Within r²SCAN+rVV10, the ligand transfer F* + BCl3 → Cl* + BFCl2, which hands Cl to a top La atom (originally bonded to 9 F) on LaF3(0001) (1.33 nm² cell) is found to have a Bader charge of the reacting La atom at the transition state of 2.37 e, a Bader charge of the reacting F atom at the transition state of -0.86 e, a Bader charge of the reacting B atom at the transition state of 2.19 e and a Bader charge of the reacting Cl atom at the transition state of -0.69 e. An oxygen–indium divacancy (V$_{\mathrm{O}}$–V$_{\mathrm{In}}$) in InGaZnO$_4$ (IGZO) (space group P2/m, #10) (with its cations ordered, on the In site with 6 O neighbours at a mean 2.19 Å and the O site with 3 In + 1 Zn neighbours at a mean 2.12 Å, net spin 1 μB at charge +2 and 2 μB at charge +1, in a metastable form at charge +2) was studied in DD-r²SCAN (remark: may be a broken-symmetry spin state; one charge is never the lowest (negative U)), where its transition level above valence band (+2/+1) equals 0.52 eV and its transition level below conduction band (+2/+1) equals 3.56 eV. an adsorbed Rh monomer at a type-B step (triangular microfacet) on Cu(111) was studied in transition-state theory on PBEsol with r²SCAN+rVV10's prefactor (remark: the same calculation in r2SCAN+rVV10 missed its lab check on barriers; the adatom is metastable, as it's lower once it enters or rearranges the surface; only a scale, as the barrier is under 3 kT), where its rate per path of hopping on the terrace (25 °C) equals 1.4e+11 s⁻¹, its rate per path of hopping on the terrace (100 °C) equals 2.3e+11 s⁻¹, its rate per path of hopping on the terrace (250 °C) equals 4.4e+11 s⁻¹ and its rate per path of hopping on the terrace (400 °C) equals 6.2e+11 s⁻¹. Within r2SCAN, GaN (gallium nitride) (space group P6$_3$mc, #186) (wurtzite structure, in shear on (10-10) along [-12-10], other stresses relaxed) (remark: this method missed its lab check) is found to have an ideal shear strength (first peak of the true stress) of 20.7 GPa and a ratio of the ideal strength to the shear modulus of 0.183. gaseous HfCl(OH)3 (name: chlorotrihydroxohafnium) was studied in CCSD(T)//ωB97X-D3(BJ) (remark: not checked against measurements), where its vertical ionization energy equals 11.20 eV and its adiabatic ionization energy equals 10.75 eV. Within r²SCAN+rVV10//rev-vdW-DF2, the surface reaction cyclo[C(CH$_2$CH$_3$)(O)CCCCH](a) → CH$_3$CH$_2$C(C)(O)CHCC(a) on the Ru(10$\bar{1}$5) facet (remark: the same calculation in rev-vdW-DF2 missed its lab check; the barrier may be too low, as DFT didn't follow the whole path) is found to have an activation barrier from the adsorbed reactant of 0.29 eV. N on O's site next to Si on Hf's site in monoclinic HfO2 (space group P21/c) (charge 0, spin 1/2, on the O site with 4 Hf at a mean 2.20 Å, about C1 symmetry) was studied in HSE06 (remark: this charge is never the stable one), where its net spin on all the Hf atoms equals 0.01 electrons, its net spin on all the N atoms equals 0.77 electrons, its net spin on all the O atoms equals 0.22 electrons and its net spin on all the Si atoms equals 0.00 electrons. Within r²SCAN + T-matrix, Pd substituting for Ge in zinc-blende GeSi (ordered model, neutral) (remark: not checked against measurements; rough, as its electronic state depends on the k-points; the real, disordered material conducts heat much less well; rough, as an atom is too loosely held to be harmonic) is found to have a resonant phonon-scattering frequency of 0.76 THz. tetragonal (P42/nmc) HfO2 with B on 12.5% of the cation sites and compensating vacancies on 3.12% of the O sites (stress-free, one quasi-random Hf28B4O62 cell) was studied in r²SCAN+rVV10 (remark: not checked against measurements; the tetragonal cell is distorted, and is tetragonal only on average; the cell is held, and may deform if free), where its mean optical permittivity equals 4.55. Randomly located lutetium vacancy defects (V_Lu) in LuAl$_2$ (space group Fd$\bar{3}$m, #227) (5.9 per 100 lattice sites, or 18% of the Lu sites) was studied in PBEsol, where its density equals 5.85 g/cm³ and its volume change from the perfect crystal with as many sites (uncertain by 0.5 points or more) equals -1.1 %. Within RPBE at r²SCAN's lattice, the N-Al pair (N$_{\mathrm{O}}$–Al$_{\mathrm{Zn}}$) in zincite (zinc oxide) (charge 0, Cs symmetry, local vibrational mode: the highest of 9, shared by the defect's Al and N) (remark: its lab check passed, but had no case like this) is found to have a harmonic wavenumber of 806 cm-1. the Σ33 (441)[1-10] symmetric tilt grain boundary in fcc Ag was studied in LAK + Landauer transport (remark: the same calculation in r2SCAN missed its lab check; a lower structure may exist; may depend on the cell's size), where its specific resistance equals 0.192 fΩ m², its mean electron reflection probability equals 14.7 % and its Landauer conductance per area equals 0.7677 ×10¹⁵ S/m². Within ωB97M-V//PBE0-D3(BJ), the gas-phase reaction GeCl3(OMe) → GeCl3 + OMe (remark: not checked against measurements) is found to have a bond dissociation enthalpy at 298 K of 347.6 kJ/mol, a Gibbs energy of reaction at 298 K and 1 bar of 297 kJ/mol, a Gibbs energy of reaction at 500 K and 1 bar of 261 kJ/mol and a Gibbs energy of reaction at 700 K and 1 bar of 226 kJ/mol. a near-interface Si dangling bond with two O and one Si back-bonds at SiO$_2$ on Si(001) (model 2) (0.9 Å into the amorphous SiO2 from interface 1, total charge -1, reaction: Si-H + H in a bond of the channel → bare Si + H2) was studied in HSE06 (remark: one path at one site in one model; the bonds that change differ from those named; an end point may not be fully relaxed; this method missed its lab check), where its energy of the initial state relative to the neutral dangling bond alone, H2 in the gas and an electron at the conduction edge of Si equals 0.06 eV. Within r²SCAN ΔSCF on r²SCAN+rVV10 geometries, a surface Si atom (bonded to H and 2 Si, and to Ga of the adsorbate; 0.1 Å above the adsorbate-free surface's top heavy atom) beside reacted GaCl3 (inserted into a surface Si-Si bond) on 2×1-reconstructed Si(100) slab with both atoms of every dimer singly H-terminated (coverage 0.85 per nm²) (remark: its lab check passed, but had no case like this; other products may be lower) is found to have a core-level Si 2p3/2 binding energy (from the vacuum level of the adsorbate-free surface, calibrated to one measured line) of 104.02 eV, a core-level Si 2p3/2 binding-energy shift (relative to the substrate's own line) of 0.17 eV, an initial-state part of the Si 2p3/2 shift (relative to the substrate's own line) of -0.12 eV and a final-state (screening) part of the Si 2p3/2 shift (relative to the substrate's own line) of 0.29 eV. the gas-phase dissociative electron attachment e⁻ + SnMe3(dmp) → SnMe2(dmp) + CH3⁻ (dmp: 3-dimethylaminopropyl) was studied in ωB97M-V//ωB97X-D3(BJ) (remark: not checked against measurements), where its thermochemical threshold energy at 0 K equals 2.89 eV. Within r²SCAN+rVV10//rev-vdW-DF2, an adlayer of atomic O on Al/Rh-terminated RhAl(110) (1.01 nm² cell) (remark: not checked against measurements; the surface itself rearranges; at best metastable in rev-vdW-DF2; may be far too high, as forms that rebuild the surface were set aside) is found to have a mean formation energy per adsorbate (15.8 per nm², against O2(g)) of -2.66 eV. An ordered monolayer of the sulfonic acid C8H18O3S (R-SO3H → RSO3* + ½ H2, R = octyl) on clean cobalt (0001) surface was studied in r²SCAN+rVV10 on rev-vdW-DF2 geometries (remark: this kind of calculation missed its lab check), where its packing density with the lowest energy per molecule (out of 3.17, 3.81 and 4.76) equals 4.76 molecules/nm². An O atom (bonded to 3 In and 1 Ga; 2.95 Å from the defect) at an O vacancy (charge 0; the missing O was bonded to 2 In and 1 Ga; nearest metals Ga at 1.6 Å, In at 2.0 Å, In at 2.2 Å, Ga at 3.0 Å and In at 3.5 Å) in non-crystalline In-Ga oxide of metal composition In:Ga = 3:1 was studied in r2SCAN (remark: not checked against measurements; a learned potential made the glass; with the core hole its sign may differ), where its initial-state O 1s binding-energy shift (relative to its element's mean in the defect-free film) equals 0.66 eV and its initial-state O 1s binding-energy shift (relative to the same atom without the defect) equals -0.07 eV. near-interfacial V_O in an amorphous HfO$_2$/In$_3$GaZn$_2$O$_8$ bilayer, both layers amorphous (1.6 Å into the amorphous In3GaZn2O8 from interface 2, at a site bonded to 1 Hf + 2 In + 1 Zn) was studied in HSE06 (remark: one site in one model), where its net spin moment (charge state 0) equals 0.00 μB and its shortest distance across the vacancy, Zn-In (charge state 0) equals 3.04 Å. the hydrolytic cleavage of Si–H by liquid water in the Si(GeH$_3$)$_2$F–H cluster representing SiGe (3 further explicit waters, in pure water, associative path) was studied in LC-ωPBE-D3(BJ)/SMD//B3LYP-D4 (remark: this method missed its lab check; in ωB97M-V/SMD it lies below a neighboring minimum, so is no barrier from that side), where its Gibbs energy of the first transition state relative to the separated reactants (Si-O forms and 2 H transfers, 25 °C) equals 60.1 kJ/mol. the gas-phase reaction between Al(C$_2$H$_5$)$_3$ and CH$_3$ yielding Al(CH$_3$CH)(C$_2$H$_5$)$_2$ and CH$_4$ by abstraction was studied in CCSD(T)//ωB97X-D3(BJ), where its reaction enthalpy at 298 K equals -50.2 kJ/mol. gaseous SiH2(NEt2)2 (name: bis(diethylamino)silane (BDEAS)) was studied in B2GP-PLYP-D3(BJ)//ωB97X-D3(BJ) (remark: not checked against measurements), where its vertical ionization energy equals 7.69 eV and its adiabatic ionization energy equals 7.46 eV. One CH4 molecule in hydrogenated amorphous carbon (a-C:H) with 36% H (modelled as C96H54) (at one cell's lowest site, centred 2.63 Å from the nearest atom of the undisturbed glass, closest contact H to H 2.10 Å, at rest) was studied in r²SCAN+rVV10 (remark: the glass is a bond-switching model), where its harmonic wavenumber of the guest with the glass held still (7th highest mode) equals 1310 cm-1, its harmonic wavenumber of the guest with the glass held still (8th highest mode) equals 1310 cm-1, its harmonic wavenumber of the guest with the glass held still (9th highest mode) equals 1300 cm-1, its harmonic wavenumber of the guest with the glass held still (10th highest mode) equals 210 cm-1, its harmonic wavenumber of the guest with the glass held still (11th highest mode) equals 190 cm-1 and its harmonic wavenumber of the guest with the glass held still (12th highest mode) equals 180 cm-1. Within r²SCAN+rVV10//rev-vdW-DF2, HCl* → Cl* + H* on Cl-precovered Ir(111) (6.8 Cl atoms/nm²) (1.03 nm² cell) (remark: the same calculation in rev-vdW-DF2 missed its lab check on clean surfaces' barriers; it binds differently on the clean surface) is found to have an energy of the transition state less that on the clean surface, both relative to the gas of 0.04 eV. Within r2SCAN, Cu$_4$CaP$_2$ (space group P4$_2$/mnm, #136) (r2SCAN structure) is found to have a mean Fermi velocity of 5.96 ×10⁵ m/s. the gas-phase reaction SbI → Sb + I was studied in a collision-limit estimate on ωB97M(2)//PBE0-D3(BJ) (remark: not checked against measurements), where its log10 of an upper bound on the high-pressure rate constant in s⁻¹ (200 °C) equals -7.5, its log10 of an upper bound on the high-pressure rate constant in s⁻¹ (300 °C) equals -3.7 and its log10 of an upper bound on the high-pressure rate constant in s⁻¹ (400 °C) equals -1.0. Within r²SCAN+rVV10, magnesium cluster (n = 2) on a graphene support (lowest heaped or upright form) is found to have a shortest Mg-Mg distance within the cluster of 2.97 Å, a shortest distance to a surface C atom of 2.50 Å, a net Hirshfeld spin moment on the cluster of 1.0 μB and an adhesion energy against the free cluster frozen in this shape (positive if bound) of 0.33 eV. Within rev-vdW-DF2, the dissociation of adsorbed SiHCl$_2$ into adsorbed SiCl$_2$ and adsorbed H on the Si-terminated (021) surface of C49-TiSi$_2$ (indexed with a < c < b) (remark: not checked against measurements) is found to have a reaction energy (each species adsorbed separately) of -0.21 eV. Within r2SCAN, interstitial O near the interface of amorphous SiO2 on amorphous InGaZnO4 (6.2 Å into the amorphous InGaZnO4 from interface 2, bonded to 1 In + 1 O + 1 Zn at charge +2, bonded to 2 Ga + 1 In + 1 Zn at charge -2) (remark: one site in one model; the defect moves or rebonds away from this site; not converged with the cell's size; an unsure charge correction; the same calculation in HSE06 missed its lab check) is found to have an effective correlation energy U (charge +1) of -0.15 eV. Within transition-state theory on HSE06-D3(BJ)//r²SCAN+rVV10, the reaction HfCl4 → HfCl3* + Cl* at a full inhibitor layer of aniline (bound by aniline + OH* → C6H6N* + H2O; 3.6 per nm²), less one molecule per cell, on (0001) surface of wurtzite CoO bearing 5.7 bridging OH groups per square nanometre, representing cobalt native oxide (1.40 nm² cell, gas at 10 Pa) (remark: not checked against measurements; with estimated vibrations) is found to have a log10 of the rate constant of the reaction from the adsorbed state in s⁻¹ (250 °C) of 10.8. Within HSE06 on r²SCAN geometries, an In atom (bonded to 6 O; 3.45 Å from the defect) at an O vacancy holding two H (charge 0; as two H on metals; the missing O was bonded to 1 In and 2 Ga; nearest metals Ga at 1.8 Å, In at 2.1 Å, Ga at 2.9 Å, Ga at 3.0 Å and Ga at 3.3 Å) in non-crystalline In-Ga oxide of metal composition In:Ga = 1:1 (remark: such values missed their lab check, which had only other elements; a learned potential made the glass; includes a lasting rearrangement of the glass) is found to have a quadrupole coupling C_Q of ¹¹⁵In of -272 MHz.